Calculated properties

Calculations on HfNi3Pt4 (space group I4/mmm) with DFT (r2SCAN) yield an electrons per atom (filled shells, Hf 5d) of 3.0, a band centre from the Fermi level (filled shells, Hf 5d) of -3.75 eV, an electrons per atom (filled shells, Ni 3d) of 8.8, a band centre from the Fermi level (filled shells, Ni 3d) of -1.94 eV, an electrons per atom (filled shells, Pt 5d) of 9.0 and a band centre from the Fermi level (filled shells, Pt 5d) of -3.83 eV.

With r2SCAN+rVV10, we obtain for C8H10O3 (space group P-1) an electrons per atom (filled shells, C 2p) of 2.7, a band centre from the valence band top (filled shells, C 2p) of -5.41 eV, an electrons per atom (filled shells, H 1s) of 0.7, a band centre from the valence band top (filled shells, H 1s) of -6.03 eV, an electrons per atom (filled shells, O 2p) of 4.5 and a band centre from the valence band top (filled shells, O 2p) of -5.39 eV.

Calculations on FeSi3 (space group P21/m) with DFT (r2SCAN) yield an electrons per atom (filled shells, Fe 3d) of 7.2, a band centre from the Fermi level (filled shells, Fe 3d) of -2.63 eV, an electrons per atom (filled shells, Si 3p) of 2.7 and a band centre from the Fermi level (filled shells, Si 3p) of -4.82 eV.

With DFT (r2SCAN), we obtain for La3MgZn2 (space group P4/mmm) an electrons per atom (filled shells, La 5d) of 2.7, a band centre from the Fermi level (filled shells, La 5d) of -1.36 eV, an electrons per atom (filled shells, La 4f) of 0.1, a band centre from the Fermi level (filled shells, La 4f) of -0.83 eV, an electrons per atom (filled shells, Zn 3d) of 9.9 and a band centre from the Fermi level (filled shells, Zn 3d) of -7.13 eV.